Within r2SCAN meta-GGA, the Si-doped Σ3 (110) twist grain boundary of bcc W (W-site substitution, solute areal density 2.35 nm⁻²) is found to have a d_min(Si-W) of 2.64 angstrom, a Bader charge of the Si solute of -0.45 e and a segregation-induced normal expansion of the grain boundary, relative to the undecorated boundary of -0.06 angstrom.